Compound	Space group	System	Functional	Remark	Result
MgTiPt6	No. 123	-	PBEsol	-	D(E) averaged from about 0.2 eV below to about 0.2 eV above E_F 0.628 states/eV per atom; Voigt–Reuss–Hill shear modulus 111.9 GPa; Young's modulus (Voigt–Reuss–Hill average) 290.2 GPa; elastic modulus C11 350.5 GPa; elastic modulus C12 181.1 GPa; elastic modulus C13 183.9 GPa
MgHf3C4	No. 221	-	r2SCAN	-	crystal density 10.14 g cm⁻³; average nearest-neighbor distance 2.317 Å; length of lattice vector a 4.635 Å; C-site bond length averaged over the 6 nearest neighbours 2.317 Å
Al2CO	R-3m	-	r2SCAN	-	electron band mass 0.31 m0
PtF2Br2	No. 65	-	rVV10	-	volume per atom 19.2 Å3/atom
GaAlB2N4	Amm2	+1.6% biaxial strain in the (001) plane	HSE06+BSE	-	index of refraction n at a wavelength of 589 nm accounting for electron-hole attraction 2.299
Ca6PtAg	No. 38	+0.75% axial strain in the [010] direction	r2SCAN	-	length of lattice vector a 9.541 Å; b lattice parameter 4.200 Å; c-axis length 12.96 Å; crystal density 3.474 g cm⁻³; average nearest-neighbor distance 3.063 Å; shortest Ag nearest-neighbour distance 3.132 Å
MgHf2Au3	P4/mmm	-	r2SCAN	-	volume per atom 18.7 Å3/atom
CaSn4	I4/mmm	-	PBEsol	-	formation energy per atom -0.18 eV per atom
ScRuCo2C	No. 123	+1% biaxial strain parallel to (001)	PET-OMat-S (machine-learned potential)	-	lowest ω_opt(Γ) (< 0 if imaginary) 147.4 cm-1
Al4P2AsSb	I-42m	-	LDA	-	volume per atom 22.8 Å3/atom
InGa4AsSb4	R3m	-	AM05	-	D(E) averaged from about 0.2 eV below to about 0.2 eV above E_F 0.044 states/eV per atom
Zr2GaC	No. 160	-	PBEsol	-	(ρλ)_avg over directions 18.13 10⁻¹⁶ Ω m²; bulk resistivity × MFP, basal plane 13.56 10⁻¹⁶ Ω m²; bulk resistivity × MFP, c direction 55.55 10⁻¹⁶ Ω m²; Poisson's ratio from the Hill-averaged bulk and shear moduli 0.230; isotropic aggregate V_P 6.169 km s⁻¹; polycrystalline transverse sound velocity 3.652 km s⁻¹
Mg2AgAlS4	No. 121	-	PET-OMAD-S+D3(BJ) (machine-learned potential)	-	volume per atom 21.0 Å3/atom
TaCoCuAl	Pmm2	-	PBEsol	without LO-TO splitting	ω_max(Γ) 352 cm-1
Mg2ScZn	No. 99	-	HSE06	-	calculated E_gap 0.00 eV
ordered Si0.5Ge0.5Cl2	No. 31	+2% biaxial strain parallel to (100)	r²SCAN+D3(BJ)	-	volume per atom 29.5 Å3/atom
MgCu4P2	No. 136	-2.4% biaxial strain in (001), no Poisson relaxation	PBEsol	-	D(E) averaged from about 0.4 eV below to about 0.4 eV above E_F 0.161 states/eV per atom; strain energy 13.95 meV per atom; average in-plane normal stress (+ tensile, − compressive) -7.411 GPa
Cs2K2Cd4AsP3	No. 8	-	HSE06	-	calculated E_gap 0.80 eV
Li3TaTe4	P-43m	-	HSE06	-	calculated E_g (direct) 2.819 eV
ordered BeSe0.4Te0.6	No. 119	-	PET-OMAD-S (machine-learned potential)	-	elastic modulus C44 54.50 GPa; Poisson's ratio from the Hill-averaged bulk and shear moduli 0.230; isotropic aggregate V_P 5.016 km s⁻¹; polycrystalline transverse sound velocity 2.971 km s⁻¹; Debye temperature (elastic) 361.2 K
TaPd2Ni	P4/mmm	-3.6% biaxial strain in the (001) plane, other dimensions held	EAM (force field)	doubtful: it relaxed to a cell whose proportions differ from the given one's by over 8%	lowest ω_opt(Γ) (< 0 if imaginary) 105.2 cm-1
In4PBi3	No. 215	-	PBEsol	-	lowest ω_opt(Γ) (< 0 if imaginary) 24.68 cm-1
VNb	No. 227	-	r2SCAN	-	D(E) averaged from about 0.2 eV below to about 0.2 eV above E_F 1.561 states/eV per atom; mean Fermi velocity ⟨v_F⟩ 4.040 10⁵ m/s
ordered Sn0.5Ge2.5C	No. 160	-1.5% biaxial strain parallel to (0001)	PBEsol	-	D(E) averaged from about 0.2 eV below to about 0.2 eV above E_F 0.109 states/eV per atom; strain energy 4.737 meV per atom; average in-plane normal stress (+ tensile, − compressive) -2.813 GPa